DFT (r2SCAN) predicts that Ca₃Mg₄Rh₄ (Immm) has a mean Bader charge (Ca) of 1.33 e, a mean Bader charge (Mg) of 1.41 e and a mean Bader charge (Rh) of -2.41 e.